DFT results

| Compound | Case | Method | Remark | Result |
|---|---|---|---|---|
| the aqueous cleavage of the Si-N bond of Si(NH2)2F-NHSiH3 (a cluster model of silicon nitride) by acid hydrolysis with H3O⁺ | 6 further explicit waters, etchant at 1 mol/L, an alternative to the lowest path found, associative path | PBE0-D3(BJ)/SMD//B3LYP-D4 | this method missed its lab check; ωB97M-V's Si-N barriers are far below those from measured etch rates | Gibbs energy barrier at 25 °C (largest rise from the reactants or any minimum reached first) 32.5 kJ/mol |
| Si–O bond cleavage in Si(OSiH₃)₃-OSiH₃ (a cluster model of SiO₂) by HF in aqueous solution | associative attack at 1 molar etchant, with 3 more water molecules included explicitly | ωB97M-V/SMD//B3LYP-D4 | this method missed its lab check | Gibbs energy barrier at 25 °C (largest rise from the reactants or any minimum reached first) 65.1 kJ/mol; log10 of the Eyring rate per bond in s⁻¹ (25 °C, 1 mol/L of etchant) 1.4; log10 of the second-order Eyring rate constant per bond in L mol⁻¹ s⁻¹ (25 °C, dilute limit) 1.4 |
| nucleophilic cleavage of the Si–Cl bond in Si(SiH₃)₃–Cl (a cluster model for Si following a halogen etch) by the F⁻ anion in aqueous media | associative attack at 1 molar etchant, with 4 more water molecules included explicitly | LC-ωPBE-D3(BJ)/SMD//B3LYP-D4 | this method missed its lab check; rough, as its top isn't a saddle | Gibbs energy barrier at 25 °C (largest rise from the reactants or any minimum reached first) 44.4 kJ/mol; log10 of the Eyring rate per bond in s⁻¹ (25 °C, 1 mol/L of etchant) 5.0 |
| aqueous-phase Ge-Ge bond-breaking reaction of HF with Ge(SiH₃)₂(OH)-GeH₃ (a model compound for SiGe) | 3 additional explicit waters, etchant concentration 1 mol/L, direct mechanism with no adduct formation, alternative to the lowest-energy path located | LC-ωPBE-D3(BJ)/SMD//B3LYP-D4 | this method missed its lab check; ωB97M-V's barriers for Ge and SiGe are far above those from measured etch rates | Gibbs energy barrier at 25 °C (largest rise from the reactants or any minimum reached first) 159.5 kJ/mol |